First-principles data

Crystal; Case; Functional; Remark; Nearest Al neighbor distance of the Mn solute [Å]; Nearest Ta neighbor distance of the Mn solute [Å]; Nearest Ir neighbor distance of the Mn solute [Å]; Hirshfeld magnetic moment of the Mn solute [Bohr magnetons]; Volume of the Voronoi polyhedron around the Mn solute [Å³]
Mn substituting for Ir at the coincidence interface of IrAl(110) with Ta-terminated WC-type TaN(0001); most stable site, one solute atom per 1.14 nm², matched at 9:16 surface cells, rotated by 5.9°, TaN strained by -0.4% and -4.2%; r2SCAN; an idealized interface, with no sites tried inside the TaN; 2.58; 2.66; 3.02; 3.01; 14.8